DFT results

DFT-LDA predicts that Sn8Ge4Pb3Si in Pm, #6 (remark: doubtful: it includes the strain energy of another functional's geometry) has a mixing energy relative to Sn2GeSi and Sn2GePb in the R-3m structure of 2.823 meV per atom. DFT-LDA gives Sn8Ge4PbSi3 in Pm (remark: doubtful: it includes the strain energy of another functional's geometry) a mixing energy relative to Sn2GeSi and Sn2GePb in the R-3m structure of -4.798 meV per atom.